Computed values

According to r²SCAN, Y₅Ge₂B₈ (space group P4/mbm, no. 127) has a mean net atomic charge of Y from Bader analysis of 1.67 e, a mean net atomic charge of Ge from Bader analysis of -1.64 e and a mean net atomic charge of B from Bader analysis of -0.63 e. According to r²SCAN, La₃RhPd (space group P2₁/c, no. 14) has an electric field gradient Vzz at Rh of -7.03 ×10²¹ V/m², an electric field gradient asymmetry η at the rhodium nucleus of 0.74, an electric field gradient Vzz at Pd of 7.99 ×10²¹ V/m², an electric field gradient asymmetry η at the palladium nucleus of 0.92, an unsigned quadrupole coupling constant (QCC) of Pd of 128 MHz and a highest pure quadrupole resonance frequency of palladium of 34.2 MHz. At the r²SCAN level, ScAuGe (space group P-6m2, no. 187) shows a ρλ product along the least favorable axis of 130 ×10⁻¹⁶ Ω m². According to r2SCAN+rVV10, AcCuSb₂ (space group P4/nmm, no. 129) has an average imaginary part of the interband relative permittivity (800–2500 nm) of 12. According to r²SCAN, CaHfO₃ (space group P4/mbm, no. 127) has an electron DOS mass mde of 1.0 m_e, an effective conduction band density of states (300 K) of 2.7e+19 per cm³, an energy separation to the next conduction band of 0.00 eV, an effective hole mass of 1.1 m_e, a density of states effective mass of holes of 2.6 m_e and a 300 K effective density of valence-band states NV of 1.1e+20 per cm³. According to r²SCAN, Na2UNpN4 (space group P2/m) has a mean net atomic charge of Na from Bader analysis of 0.84 e, a mean net atomic charge of U from Bader analysis of 2.40 e, a mean net atomic charge of Np from Bader analysis of 2.16 e and a mean net atomic charge of N from Bader analysis of -1.56 e. According to HSE, KNO₃ phase IV (space group Pnma, no. 62) has a theoretical band-gap energy of 5.48 eV. According to r2SCAN+U, MgVSiO₅ (space group Cc, no. 9) has a 300 K effective density of valence-band states NV of 2.3e+20 per cm³, an energy separation to the next valence band of the same spin of 0.01 eV and an energy offset to the valence-band maximum of the other spin channel of 1.40 eV. According to r2SCAN+U, RaCo₂F₆ (space group P-31m, no. 162) has a 300 K effective density of valence-band states NV of 6e+20 per cm³, an energy separation to the next valence band of the same spin of 0.00 eV and an energy offset to the valence-band maximum of the other spin channel of 0.73 eV. According to r²SCAN, CaIr₂P₂ (space group P3₂21, no. 154) has an electron DOS mass mde of 4.1 m_e, an effective conduction band density of states (300 K) of 2.1e+20 per cm³, an energy separation to the next conduction band of 0.16 eV, an effective hole mass of 0.86 m_e, a density of states effective mass of holes of 2.8 m_e and a 300 K effective density of valence-band states NV of 1.2e+20 per cm³. At the r²SCAN level, Pd₁₄AuGe (space group Amm2, no. 38) shows a mean atoms-in-molecules (AIM) basin volume for Pd of 15.1 Å^3, a mean atoms-in-molecules (AIM) basin volume for Au of 16.9 Å^3 and a mean atoms-in-molecules (AIM) basin volume for Ge of 13.4 Å^3. At the r2SCAN+rVV10 level, AuInZrTe₃ (space group Cmcm, no. 63) shows an electron occupation of the 5d subshell per gold atom of 9.6, a gold 5d band centre (filled states only, Fermi level at zero) of -5.04 eV, an electron occupation of the 5s subshell per indium atom of 1.8, an indium 5s band centre (filled states only, Fermi level at zero) of -4.10 eV, an electron occupation of the 5p subshell per indium atom of 1.3 and an electron occupation of the 4d subshell per zirconium atom of 2.9. According to r²SCAN, ScTiGe4 (space group Amm2) has a bulk modulus K of 99 GPa. According to r²SCAN, Ti₂Fe₂Ir₂ZnAl (space group P-4m2, no. 115) has a DOS at EF of 0.25 per eV per atom. According to r2SCAN+U, CoMn₂V₃(PO₄)₆ (space group P1, no. 1) has a 24 component of the elastic stiffness tensor in Voigt notation of -4.1 GPa, a 25 component of the elastic stiffness tensor in Voigt notation of 4.2 GPa, a 26 component of the elastic stiffness tensor in Voigt notation of -12.7 GPa, a 34 component of the elastic stiffness tensor in Voigt notation of -6.3 GPa, a 35 component of the elastic stiffness tensor in Voigt notation of -11.2 GPa and a 36 component of the elastic stiffness tensor in Voigt notation of 2.0 GPa. At the r2SCAN+U level, RbNpTaO6 (space group Imma) shows a closest Ta–O contact distance of 1.95 Å, a closest Np–O contact distance of 2.04 Å and a closest Rb–O contact distance of 3.20 Å.